First-principles data

r2SCAN+rVV10 gives a near-interface Ga dangling bond with three N back-bonds at SiO2 on both polar faces of Al0.25Ga0.75N (0.6 Å into the Al0.25Ga0.75N from interface 1, the metal face, (0001), of Al0.25Ga0.75N against SiO2, total charge 0, reaction: Ga• + HF → Ga-F + H) (remark: one path at one site in one model; the released atom ends up bonded, not free; an end point may not be fully relaxed; a doubtful saddle; no saddle lies above both ends; more than one step, with one saddle converged; not checked against measurements) a forward activation energy of 0.00 eV. HSE06-D3(BJ) on r2SCAN+rVV10 geometries predicts that one CO2 molecule on free-standing monolayer h-BN with a triangular nine-atom hole (six B and three N) whose 9 rim atoms each carry one H (in its physisorption well) has a calculated Γ-point band gap (96-atom sheet supercell) of 5.22 eV. rev-vdW-DF2 predicts that atomic F adsorbed on Si-terminated ZrSi2(021) (axes c < a < b) has a shortest F-Si distance (adsorbate F, surface Si) of 1.73 Å and a shortest F-Zr distance (adsorbate F, surface Zr) of 2.37 Å. r2SCAN+rVV10 gives a parallel-plate capacitor of wurtzite-type Al0.75Sc0.25N(0001) with both Cr(111) plates grounded (8 cation planes thick, ordered alloy with zigzag chains of the rarer cation, bcc Cr strained to fit the film, abrupt single-domain model) (remark: not checked against measurements) a mean cation–anion relative polar displacement along the plane normal in the bulk of 0.55 Å. r2SCAN+rVV10//rev-vdW-DF2 gives BOC(CH3)(CHC(CH3)(O))* → acac* + B* on the Cu(111) surface (acac: acetylacetonate) (remark: the same calculation in rev-vdW-DF2 missed its lab check) an activation barrier relative to the adsorbed reactant of 1.87 eV. PBEsol+SOC + Landauer transport gives W at the Σ11 (113)[1-10] symmetric tilt grain boundary in fcc Ir (substituting for Ir, 2.72 solute atoms per nm²) (remark: the same calculation in r2SCAN missed its lab check on pure metals' clean boundaries; may not be converged) an excess specific resistance relative to the clean boundary of 0.131 fΩ m², a resistance-area product of 0.459 fΩ m², an electron reflection coefficient R (mean) of 47.1 % and a ballistic Landauer conductance per unit area of 1.025 ×10¹⁵ S/m². ωB97X-D3(BJ) predicts that the homogeneous gas-phase silylation step RhCl3 + SiH4 → Rh(SiH3)Cl2 + HCl (remark: a ground state's spin is unsure) has a first reactant's reacting Rh–Cl bond length of 2.16 Å, a Rh-Cl Mayer BO (reacting bond, reactant 1) of 1.09 and a q(Rh) (Hirshfeld, reactant 1) of 0.47 e. rev-vdW-DF2//r2SCAN+rVV10 predicts that the reaction Cl(g) → Cl(surface) on Cl-adsorbed InP(110) (θ = 1.4 Cl/nm², initially adsorbate-free surface) (1.47 nm² cell) (remark: r2SCAN+rVV10 missed its lab check on metals) has a mean differential reaction energy over the range from zero to this coverage of -2.97 eV. HSE06 hybrid DFT gives the Si vacancy in sinoite (disilicon dinitride oxide) (net spin 0 μB at charge -2 and 1 μB at charge -3, in a metastable form at charge -2) a total mass-weighted distortion ΔQ (-2/-3) of 6.68 amu^½ Å and a maximum ionic displacement between the -2 and -3 charge states of 0.78 Å. ωB97M-V//ωB97X-D3(BJ) gives the process SnI(g) + e⁻ → Sn⁺(g) + I(g) + 2e⁻ (remark: not checked against measurements) a thermochemical threshold E_th(0 K) of 9.70 eV. r2SCAN+rVV10//rev-vdW-DF2 predicts that the reaction RuCl(CO)* → Ru(CO)* + Cl* on Ru/Si-terminated CsCl-type RuSi(110) (remark: the same calculation in rev-vdW-DF2 missed its lab check) has an activation barrier relative to the adsorbed reactant of 0.99 eV. r2SCAN+rVV10 gives the etch step *OH + *OH → *O + H2O(g) (H2O forming from OH and a neighbouring OH; once the site has reacted with 2 HBr) on (110)-oriented rutile TiO2 with a bare surface (1.15 nm² cell) (remark: sensitive to the slab's thickness) an atomic charge of the reacting H atom at the transition state from Bader analysis of 0.63 e. rev-vdW-DF2//r2SCAN+rVV10 predicts that the reaction Al* + 3 F* + 3 Hhfac(g) → Al vacancy + Al(hfac)3(g) + 3 HF(g) at a top Al atom (originally bonded to 5 F) on amorphous AlF3 (1.39 nm² cell) (remark: r2SCAN+rVV10 missed its lab check on which materials etch; one site of one small amorphous model) has an overall reaction energy, normalised to the number of atoms removed of 2.47 eV. r2SCAN+rVV10 gives 1,3-dimethylimidazol-2-ylidene adsorbed on bare RuO2(110) (coverage 0.85 per nm², intact) (remark: the slab's magnetism is unchecked; the slab's magnetism is probably much exaggerated) a surface deformation energy of 0.29 eV, an E_def(adsorbate) of 0.25 eV, an adsorbate-surface interaction energy E_int at the adsorbed geometry of -3.77 eV and an adsorption energy contribution from nonlocal vdW correlation of -0.61 eV. r2SCAN+rVV10 predicts that the reaction P-O + HF → P-F + H-O of one molecule with one P-O bond in phosphosilicate glass (P/Si molar ratio 0.125, simulated as Si32P4O74) (at one 1.57 Å bond picked as typical, with the attacked P bonded to 4 O, and the leaving O to 1 P and 1 Si at an angle of 132° to the bond) (remark: the glass is a bond-switching model) has a zero-point energy correction to the pre-reaction complex energy (relative to the free gas and the empty glass) of 0.08 eV and a zero-point energy correction to the reaction energy (relative to the free gas and the empty glass) of 0.11 eV. r2SCAN meta-GGA predicts that a Zn atom (neighbours O at 1.93, 1.94 and 1.99 Å; H at 1.72 Å; nearest metal Zn at 2.88 Å; 1.72 Å from the defect) at an O vacancy holding two H (charge 0; as two H on metals; the missing O was bonded to 2 In and 2 Zn; nearest metals Zn at 2.1 Å, In at 2.2 Å, Zn at 2.6 Å, In at 3.2 Å and Ga at 3.4 Å) in amorphous InGaZnO4 of low density (5.24 g/cm³) (remark: such values missed their lab check; a learned potential made the glass; includes a lasting rearrangement of the glass) has a ⁶⁷Zn C_Q of 16.1 MHz and an asymmetry parameter of the nuclear quadrupole interaction of 0.85. HSE06 hybrid DFT predicts that Hf-substitutional Cr in freestanding ML 1T-HfSe2 (remark: depends on the cell's size; a hybrid suits the metal reservoir poorly; not checked against measurements) has a formation energy when neutral (from bcc Cr and hcp Hf) of 3.00 eV. ωB97M-V//ωB97X-D3(BJ) gives the gas-phase dissociation SiI4 → SiI3 + I (remark: not checked against measurements) a BDE at 0 K of 2.78 eV. r2SCAN meta-GGA predicts that an In atom (bonded to 5 O; to 6 O without the defect; 3.19 Å from the defect) at an O vacancy (charge +2; the missing O was bonded to 3 In and 1 Zn; nearest metals In at 2.3 Å, Zn at 2.5 Å, In at 2.7 Å, In at 3.2 Å and In at 3.3 Å) in amorphous InZnO_x (In/Zn = 1/2) (remark: such values missed their lab check, which had only other elements; a learned potential made the glass) has a ¹¹⁵In quadrupolar coupling constant C_Q of 231 MHz and an asymmetry parameter of the nuclear quadrupole interaction of 0.72. HSE06 hybrid DFT gives Cr on Ga's site in zinc-blende GaAs (space group F-43m) (charge -1, 4 unpaired electrons) (remark: rough, as its electronic state depends on the k-points) an on-site IFC of Cr (softest axis) of 7.5 eV/Å², an on-site force constant of Cr along the intermediate principal axis of 9.5 eV/Å² and an on-site spring constant k_max of chromium in the direction of greatest stiffness of 9.6 eV/Å². CCSD(T)//ωB97X-D3(BJ) gives the gas-phase electron–CaH2 collision process yielding the CaH⁺ fragment ion, a neutral H atom and 2 free electrons (remark: not checked against measurements) a thermochemical threshold E_th(0 K) of 8.26 eV. DFT (PBEsol) predicts that an adsorbed Ru atom on Al-terminated Ru2Al3(101) (Os2Al3 type) (ideal cut, lowest-energy termination) (remark: the same calculation in r2SCAN missed its lab check on pure metals' adatoms; its lowest form is Ru on Al's site plus Al adatom; uses lower magnetic states in which it wasn't relaxed; this ideal face wouldn't be stable in equilibrium) has a migration barrier parallel to [010] of 1.15 eV, a Q_∥ (E_f + E_m) for diffusion parallel to [010], stoichiometric crystal at 300 °C of 2.49 eV, an energy of the saddle point for diffusion in the [010] direction with respect to the unreconstructed defect of 0.91 eV, a migration barrier across [010] of 2.25 eV, an effective diffusion barrier across [010], formation energy plus migration barrier, stoichiometric crystal at 300 °C of 3.60 eV and an E_saddle (⊥ [010], relative to the unreconstructed defect) of 2.02 eV. r2SCAN+rVV10 gives CO adsorbed on θ-TaN(0001), with a full layer of NH in the places of the next N (coverage 1.12 per nm², intact) (remark: an idealized termination; a bond of the surface opens) a surface deformation energy of 2.31 eV, an E_def(adsorbate) of 0.10 eV, an adsorbate-surface interaction energy E_int at the adsorbed geometry of -3.38 eV, an adsorption energy contribution from nonlocal vdW correlation of -0.17 eV, a change in zero-point energy upon adsorption of 0.12 eV and a highest harmonic ν̃ of the adsorbate of 2268 cm^-1. DD-r2SCAN predicts that interstitial Ir in monoclinic HfO2 (space group P21/c) (net spin 0 μB at charge +3 and 1 μB at charge +2) (remark: a lower electronic state was found; such values missed their lab check) has a vertical emission energy for radiative electron capture at charge state +3 of 1.69 eV and an optical ionization energy (vertical) for electron detrapping from charge +2 of 6.33 eV. HSE06 ΔSCF predicts that an In atom (bonded to 4 As at 2.65 to 2.68 Å; 2.6 Å into the In0.5Ga0.5As from the interface) in a stack of Al2O3 on In0.5Ga0.5As(110) (remark: atoms' shifts narrowly missed their lab check; one small model of the interface; the alloy is an ordered stand-in) has a ΔBE(In 3d) vs. the In0.5Ga0.5As interior mean of 0.03 eV. r2SCAN+rVV10//rev-vdW-DF2 predicts that the reaction MoO(acac)2(OH)* + H* → MoO(acac)2* + H2O* on Mo(321) (acac: acetylacetonate) (remark: the same calculation in rev-vdW-DF2 missed its lab check; a lower path, on which other bonds change too, may exist; only an estimate, as no saddle converged) has a transition-state energy relative to the separately adsorbed reactants of 3.07 eV. HSE06-D3(BJ)//r2SCAN+rVV10 predicts that the reaction [C2H3O2]* + HfCp2Me2 → Me* + [C2H3O2]Hf(C5H5)2Me (HfCp2Me2 = bis(cyclopentadienyl)dimethylhafnium) at a full inhibitor layer of acetic acid (bound by AcOH + OH* → C2H3O2* + H2O; 3.4 per nm²) on amorphous SiO2 with 4.1 OH/nm² (1.45 nm² cell) (remark: not checked against measurements; a higher saddle may lie on the way; an unconfirmed saddle; one patch of a glass that a learned potential made; the slab has a lower form) has an apparent activation energy relative to the separated reactants of 0.28 eV and an E_a from the adsorbed state of 1.08 eV. r2SCAN+SOC + Boltzmann transport with a constant relaxation time predicts that SrNi2P4 (space group Fddd, #70) (r2SCAN structure, axes a < b < c) (remark: the same calculation in r2SCAN missed its lab check on Hall coefficients for a constant mean free path) has a weak-field ordinary Hall coefficient at 295 K with the magnetic field along the a axis of 1.12 ×10⁻¹⁰ m³/C, an ordinary Hall coefficient for B ∥ b and ω_cτ ≪ 1 at 295 K (R_H < 0 for electrons) of -5.30 ×10⁻¹⁰ m³/C, a low-field ordinary Hall coeff. (295 K, B ∥ c, n-type negative) of 4.55 ×10⁻¹⁰ m³/C and an orientationally averaged weak-field ordinary Hall coefficient at 295 K of 0.121 ×10⁻¹⁰ m³/C. PBEsol on HSE06 geometries gives Si on Al's site next to interstitial H in α-Al2O3 (space group R-3c) (charge -1, spin 1/2, about C3 symmetry) a sum of Al atomic spin populations of 0.04 electrons, a sum of H atomic spin populations of 0.01 electrons, a sum of O atomic spin populations of 0.44 electrons and a sum of Si atomic spin populations of 0.52 electrons. r2SCAN meta-GGA predicts that magnesium at the coincidence-lattice interface of copper (111) with the nitrogen-terminated (0001) face of WC-type TaN (most stable site, one solute atom per 0.66 nm², matched at 4:3 surface cells, rotated by 30°, TaN strained by -0.6% and -0.6%) (remark: an idealized interface, with no sites tried inside the TaN) has a nearest N neighbor distance of the Mg solute of 2.05 Å, a nearest Cu neighbor distance of the Mg solute of 2.53 Å, an atoms-in-molecules (AIM) charge of the Mg solute atom of 1.66 e and a Voronoi volume of the Mg solute of 11.2 Å3. r2SCAN on HSE06 geometries predicts that interstitial H in 3C-SiC (space group F-43m) (3C polytype, charge 0, spin 1/2, about Cs symmetry, nucleus: Si with 1 H at 1.66 Å and 3 C at 1.82 Å, with the most spin) (remark: this charge is never the stable one; the cell is far too small for this state; the isotropic part lacks core polarization) has an isotropic hyperfine interaction with the ²⁹Si nucleus of -59.8 MHz and an anisotropic HF interaction constant b for ²⁹Si (defined by A∥ = a + 2b) of -22.1 MHz. ωB97X-D3(BJ) predicts that gaseous TeMe(NHMe)⁺ (doublet, cation of: methyl(methylamido)tellurium) has a central atom–ligand distance d(Te–C) of 2.103 Å, a Te–N distance of 1.933 Å and an angle subtended at Te by C and N of 96 degrees.